GaMe3 adsorbed on AlN(0001), with OH on three in four of the top Al atoms and H2O on the rest, molecular adsorption, coverage 1.00 nm⁻²; r²SCAN+rVV10 (remark: the slab has an unscreened polarization field; the surface is metastable, as it has a lower form; a bond of the surface opens); deformation energy of the surface: 0.27 eV; adsorbate deformation energy: 0.37 eV; interaction energy of the deformed adsorbate and surface: -1.52 eV; ΔE_c,nl on adsorption (nonlocal dispersion term): -0.35 eV
ZrCl4 adsorption on GaN(10-10) bearing Ga–OH and N–H terminations, one per top atom, molecular adsorption, coverage 1.01 nm⁻²; r²SCAN+rVV10; deformation energy of the surface: 0.71 eV; adsorbate deformation energy: 1.17 eV; interaction energy of the deformed adsorbate and surface: -4.38 eV; ΔE_c,nl on adsorption (nonlocal dispersion term): -0.52 eV; ΔZPE_ads: 0.02 eV; largest harmonic wavenumber of the adsorbed species: 377 cm^-1
O2 precursor or reactant on an unpassivated β-Si3N4(10-10) surface, molecular adsorption, coverage 0.76 nm⁻²; r²SCAN+rVV10 (remark: a bond of the surface opens); deformation energy of the surface: 1.94 eV; adsorbate deformation energy: 1.80 eV; interaction energy of the deformed adsorbate and surface: -8.05 eV; ΔE_c,nl on adsorption (nonlocal dispersion term): -0.07 eV; ΔZPE_ads: 0.07 eV; largest harmonic wavenumber of the adsorbed species: 929 cm^-1
GeH4 adsorbed on α-cristobalite SiO2(101) with 4.9 F per nm², coverage 0.61 per nm², intact; r²SCAN+rVV10; deformation energy of the surface: 0.00 eV; adsorbate deformation energy: 0.00 eV; interaction energy of the deformed adsorbate and surface: -0.21 eV; ΔE_c,nl on adsorption (nonlocal dispersion term): -0.13 eV; ΔZPE_ads: 0.03 eV; largest harmonic wavenumber of the adsorbed species: 2182 cm^-1
O3 adsorbed on bare IrO2(110), coverage 0.83 per nm², intact; r²SCAN+rVV10 (remark: the thin slab distorts); deformation energy of the surface: 0.50 eV; adsorbate deformation energy: 1.10 eV; interaction energy of the deformed adsorbate and surface: -5.49 eV; ΔE_c,nl on adsorption (nonlocal dispersion term): -0.28 eV; ΔZPE_ads: 0.03 eV; largest harmonic wavenumber of the adsorbed species: 856 cm^-1
SiH(NMe2)3 adsorbed on bare In0.5Ga0.5As(110), molecular adsorption, coverage 0.69 nm⁻²; r²SCAN+rVV10 (remark: the alloy is an ordered stand-in); deformation energy of the surface: 0.19 eV; adsorbate deformation energy: 0.24 eV; interaction energy of the deformed adsorbate and surface: -1.50 eV; ΔE_c,nl on adsorption (nonlocal dispersion term): -0.54 eV